Computed values

With PBEsol, we obtain for monoclinic Al3GaO6 (space group Pm, no. 6) a volume of 9.5 Å³/atom.